Simulation summary

When the substitutional-interstitial Zr-N pair (Zr on the Cu site) in copper (Cu) (No. 225) (108-site supercell, pair separation 4.11 Å, 1 common host neighbor, N coordinated by 6 Cu) is calculated with RPBE on rescaled r²SCAN geometries (remark: not checked against measurements; may not be converged with the k-mesh), the E_b (positive if bound) is 0.027 eV.
When one Ag atom on free-standing pristine monolayer 1H-WSe2 is calculated with RPBE on r²SCAN+rVV10 geometries (remark: the same calculation in r2SCAN+rVV10 missed its lab check), the −ΔE_ads at the most stable site, relative to the free atom is 0.07 eV and the transition-state energy for penetration relative to the free atom is 5.31 eV.
When single K atom on freestanding monolayer h-BN with a tetravacancy (one N and its three nearest neighbours missing) is calculated with r²SCAN+rVV10 (remark: this method missed its lab check), the −ΔE_ads at the most stable site, relative to the free atom is 4.65 eV, the transition-state energy for penetration relative to the free atom is -4.23 eV, the E_f at the lowest-energy site (μ_K = bulk K) is -3.73 eV, the transition-state energy for passing through the sheet, relative to bulk K is -3.31 eV, the ΔE at the most stable site, relative to an adatom on the defect-free sheet is -4.45 eV and the transition-state energy for passing through the sheet, relative to an adatom on the pristine sheet is -4.04 eV.
When the Mn-N pair (Mn on Al's site and interstitial N) in Al (Fm-3m) (108-site supercell, 1.93 Å apart, sharing no host neighbours, N beside 3 Al) is calculated with RPBE on rescaled r²SCAN geometries (remark: not checked against measurements; takes r2SCAN's k-mesh correction, which is too large for this functional), the E_b (positive if bound) is -0.366 eV.
We ran RPBE on r²SCAN+rVV10 geometries on one Ni atom on free-standing graphene with a single C vacancy whose 3 rim atoms are replaced by N (remark: the same calculation in r2SCAN+rVV10 missed its lab check) and found that its −ΔE_ads at the most stable site, relative to the free atom is 3.69 eV, its transition-state energy for penetration relative to the free atom is -2.50 eV, its ΔE at the most stable site, relative to an adatom on the defect-free sheet is -2.93 eV and its transition-state energy for passing through the sheet, relative to an adatom on the pristine sheet is -1.74 eV.
We ran r²SCAN+rVV10 on single Zn atom on freestanding GaSe monolayer with one Se vacancy in the top Se layer (remark: this method missed its lab check; may not be converged; a lower state that displaces an atom of the sheet isn't counted) and found that its −ΔE_ads at the most stable site, relative to the free atom is 1.31 eV, its E_f at the lowest-energy site (μ_Zn = bulk Zn) is 0.38 eV and its ΔE at the most stable site, relative to an adatom on the defect-free sheet is -1.18 eV.
When Au adatom on free-standing 1L 1H-MoS₂ with a V_Mo + 3V_S defect complex of adjacent sites, cut from the upper face is calculated with r²SCAN+rVV10 (remark: this method missed its lab check), the −ΔE_ads at the most stable site, relative to the free atom is 3.54 eV, the transition-state energy for penetration relative to the free atom is -2.85 eV, the E_f at the lowest-energy site (μ_Au = bulk Au) is 0.28 eV, the transition-state energy for passing through the sheet, relative to bulk Au is 0.97 eV, the ΔE at the most stable site, relative to an adatom on the defect-free sheet is -2.50 eV and the transition-state energy for passing through the sheet, relative to an adatom on the pristine sheet is -1.81 eV.
When single In atom on freestanding monolayer h-BN with a tetravacancy (one N and its three nearest neighbours missing) is calculated with r²SCAN+rVV10 (remark: this method missed its lab check), the −ΔE_ads at the most stable site, relative to the free atom is 6.32 eV, the E_f at the lowest-energy site (μ_In = bulk In) is -3.67 eV and the ΔE at the most stable site, relative to an adatom on the defect-free sheet is -6.00 eV.
When single Cd atom on freestanding 1T-PtSe₂ monolayer with one Se vacancy in the top Se layer is calculated with rev-vdW-DF2 on r²SCAN+rVV10 geometries (remark: the same calculation in r2SCAN+rVV10 missed its lab check), the −ΔE_ads at the most stable site, relative to the free atom is 0.82 eV, the transition-state energy for penetration relative to the free atom is 0.92 eV, the ΔE at the most stable site, relative to an adatom on the defect-free sheet is -0.74 eV and the transition-state energy for passing through the sheet, relative to an adatom on the pristine sheet is 1.00 eV.
When one In atom on unsupported monolayer 1H-MoS₂ with a 21.8° tilt boundary of pentagon-heptagon pairs, S-S bonded is calculated with RPBE on r²SCAN+rVV10 geometries (remark: the same calculation in r2SCAN+rVV10 missed its lab check), the −ΔE_ads at the most stable site, relative to the free atom is 1.76 eV, the transition-state energy for penetration relative to the free atom is 0.68 eV, the ΔE at the most stable site, relative to an adatom on the defect-free sheet is -1.09 eV and the transition-state energy for passing through the sheet, relative to an adatom on the pristine sheet is 1.35 eV.
We ran HSE06+rVV10 on r²SCAN+rVV10 geometries on Cs single atom on pristine 1H-phase MoSe₂ monolayer, free-standing (remark: the same calculation in r2SCAN+rVV10 missed its lab check) and found that its −ΔE_ads at the most stable site, relative to the free atom is 1.82 eV and its transition-state energy for penetration relative to the free atom is 8.14 eV.
We ran r²SCAN+rVV10 on one Na atom on free-standing pristine monolayer GaS (remark: this method missed its lab check) and found that its −ΔE_ads at the most stable site, relative to the free atom is 0.87 eV, its transition-state energy for penetration relative to the free atom is 1.42 eV, its E_f at the lowest-energy site (μ_Na = bulk Na) is 0.27 eV and its transition-state energy for passing through the sheet, relative to bulk Na is 2.55 eV.
When single Cr atom on freestanding monolayer 1H-TaS₂ with an O_S substitutional defect in the upper face is calculated with r²SCAN+rVV10 on rev-vdW-DF2 geometries (remark: this method missed its lab check; noisy, as this method makes the sheet falsely magnetic), the −ΔE_ads at the most stable site, relative to the free atom is 3.36 eV, the transition-state energy for penetration relative to the free atom is -0.17 eV, the ΔE at the most stable site, relative to an adatom on the defect-free sheet is -0.29 eV and the transition-state energy for passing through the sheet, relative to an adatom on the pristine sheet is 2.90 eV.
When a single Ir adatom on free-standing pristine monolayer 1H-WSe₂ under 6% biaxial tensile strain is calculated with rev-vdW-DF2 on r²SCAN+rVV10 geometries (remark: the same calculation in r2SCAN+rVV10 missed its lab check), the −ΔE_ads at the most stable site, relative to the free atom is 5.68 eV and the transition-state energy for penetration relative to the free atom is -4.18 eV.
When single Bi atom on freestanding GaSe monolayer with one Se vacancy in the top Se layer is calculated with HSE06+rVV10 on r²SCAN+rVV10 geometries (remark: the same calculation in r2SCAN+rVV10 missed its lab check; may not be converged), the −ΔE_ads at the most stable site, relative to the free atom is 3.03 eV, the transition-state energy for penetration relative to the free atom is 0.73 eV, the ΔE at the most stable site, relative to an adatom on the defect-free sheet is -2.75 eV and the transition-state energy for passing through the sheet, relative to an adatom on the pristine sheet is 1.01 eV.
When single Sn atom on freestanding 1T-HfSe₂ monolayer with one Se vacancy in the top Se layer is calculated with HSE06+rVV10 on r²SCAN+rVV10 geometries (remark: the same calculation in r2SCAN+rVV10 missed its lab check), the −ΔE_ads at the most stable site, relative to the free atom is 3.08 eV, the transition-state energy for penetration relative to the free atom is 0.06 eV, the ΔE at the most stable site, relative to an adatom on the defect-free sheet is -1.13 eV and the transition-state energy for passing through the sheet, relative to an adatom on the pristine sheet is 2.02 eV.
We ran r²SCAN+rVV10 on single Ru atom on S-deficient freestanding monolayer 1T-HfS₂, with a closest pair of S atoms removed from the top and bottom surfaces (remark: this method missed its lab check) and found that its −ΔE_ads at the most stable site, relative to the free atom is 6.56 eV, its transition-state energy for penetration relative to the free atom is -4.90 eV, its E_f at the lowest-energy site (μ_Ru = bulk Ru) is 0.11 eV, its transition-state energy for passing through the sheet, relative to bulk Ru is 1.77 eV, its ΔE at the most stable site, relative to an adatom on the defect-free sheet is -2.03 eV and its transition-state energy for passing through the sheet, relative to an adatom on the pristine sheet is -0.37 eV.
When K adatom on free-standing 1L 1H-MoS₂ with a V_Mo + 3V_S defect complex of adjacent sites, cut from the upper face is calculated with r²SCAN+rVV10 (remark: this method missed its lab check), the −ΔE_ads at the most stable site, relative to the free atom is 3.02 eV, the transition-state energy for penetration relative to the free atom is 0.49 eV, the E_f at the lowest-energy site (μ_K = bulk K) is -2.10 eV, the transition-state energy for passing through the sheet, relative to bulk K is 1.41 eV, the ΔE at the most stable site, relative to an adatom on the defect-free sheet is -1.08 eV and the transition-state energy for passing through the sheet, relative to an adatom on the pristine sheet is 2.43 eV.
We ran rev-vdW-DF2 on r²SCAN+rVV10 geometries on single Co atom on freestanding 1H-MoSe₂ monolayer with one Se vacancy in the top Se layer (remark: the same calculation in r2SCAN+rVV10 missed its lab check) and found that its −ΔE_ads at the most stable site, relative to the free atom is 3.99 eV, its transition-state energy for penetration relative to the free atom is -1.87 eV, its ΔE at the most stable site, relative to an adatom on the defect-free sheet is -1.66 eV and its transition-state energy for passing through the sheet, relative to an adatom on the pristine sheet is 0.46 eV.
We ran PBEsol on rescaled r²SCAN geometries on the Al-C pair (Al on Ir's site and interstitial C) in Ir (Fm-3m) (108-site supercell, 4.33 Å apart, sharing 1 host neighbour, C beside 6 Ir) (remark: not checked against measurements; the interaction reaches far, so further shells and periodic images may matter) and found that its E_b (positive if bound) is 0.067 eV.
We ran rev-vdW-DF2 on r²SCAN+rVV10 geometries on one In atom on free-standing monolayer 1T-TiS2 with one S vacancy in the upper face (remark: the same calculation in r2SCAN+rVV10 missed its lab check) and found that its −ΔE_ads at the most stable site, relative to the free atom is 2.82 eV, its transition-state energy for penetration relative to the free atom is 0.01 eV, its ΔE at the most stable site, relative to an adatom on the defect-free sheet is 0.08 eV and its transition-state energy for passing through the sheet, relative to an adatom on the pristine sheet is 2.91 eV.
When Mo single atom + 2 V_S (adjacent, both top layer) in free-standing 1H-WS₂ monolayer is calculated with r²SCAN+rVV10 (remark: this method missed its lab check), the −ΔE_ads at the most stable site, relative to the free atom is 3.95 eV, the transition-state energy for penetration relative to the free atom is 0.33 eV, the E_f at the lowest-energy site (μ_Mo = bulk Mo) is 2.04 eV, the transition-state energy for passing through the sheet, relative to bulk Mo is 6.32 eV, the ΔE at the most stable site, relative to an adatom on the defect-free sheet is -3.14 eV and the transition-state energy for passing through the sheet, relative to an adatom on the pristine sheet is 1.14 eV.
When single Rh adatom on a free-standing pristine 1T-HfS₂ monolayer is calculated with rev-vdW-DF2 on r²SCAN+rVV10 geometries (remark: the same calculation in r2SCAN+rVV10 missed its lab check), the −ΔE_ads at the most stable site, relative to the free atom is 4.64 eV and the transition-state energy for penetration relative to the free atom is -2.34 eV.
We ran HSE06-D3(BJ) on r²SCAN+rVV10 geometries on one S atom on substrate-free graphene with a hexagonal six-vacancy cluster and N_C substitutions at its 6 rim sites (remark: barely checked against measurements) and found that its energy required to remove the atom from its most stable site to the free-atom state is 1.51 eV.